Calculated properties

compound; space group; case; method; remark; result
KLuAg8Sb4; C2/m; at 1.5 GPa; DFT-PBE; -; density of states within about 0.4 eV of the Fermi energy 0.202 states/eV per atom
rhombohedral Pb2ZrHfO6; R3m, No. 160; -; DFT-PBE; -; E_f -2.55 eV atom⁻¹
rhombohedral Al6C3O2; R-3m, No. 166; -; MACE-MPA-0 (machine-learned potential); without LO-TO splitting; highest Γ-point phonon frequency 739 cm-1
tetragonal Ca4PBiO; I4mm, No. 107; -; DFT-r2SCAN; -; "C13 24.93 GPa; C33 94.08 GPa; C44 35.03 GPa"
trigonal Hf2MoCN2; P3m1, No. 156; -0.5% biaxial strain in the (0001) plane; PET-OMat-S (machine-learned potential); -; average volume per atom 11.4 A^3/atom
monoclinic SnGe4SeTe4; Cm, No. 8; -1% biaxial strain in the (010) plane; DFT-r2SCAN; -; electron effective mass m* 0.25 m₀
BaSrHfSnO6; F-43m; -; DFT-PBEsol; -; E_f -2.93 eV atom⁻¹
Ga3V2As3; R32; -; DFT-r2SCAN; -; magnetization M 0.40 Bohr magnetons per atom
orthorhombic Ga3P2As; Imm2, No. 44; -; PBEsol+SOC; -; electron effective mass m* 0.07 m₀
CoSbO3; P4mm; +1.6% biaxial strain in the (001) plane; DFT (LDA); -; magnetization M 0.00 Bohr magnetons per atom
Ag4FCl3; P4/mmm; -; DFT-PBEsol; without LO-TO splitting; highest Γ-point phonon frequency 275 cm-1
Zr2CN; R-3m; +1.5% biaxial strain in the (0001) plane; DFT-PBEsol; -; average volume per atom 12.5 A^3/atom